Calculated properties

Q: What does HSE06 on r²SCAN geometries give for an O atom (bonded to 1 Ga and 2 Zn; 3.87 Å from the defect) at interstitial H (charge +1; as a hydroxyl; nearest metals Zn at 2.4 Å, Zn at 2.5 Å, Zn at 2.5 Å, In at 2.7 Å and Ga at 2.9 Å) in amorphous InGaZnO4 (remark: such values missed their lab check; a learned potential made the glass)?
A: The electric quadrupole coupling constant C_Q of the O-17 nucleus is 5.46 MHz.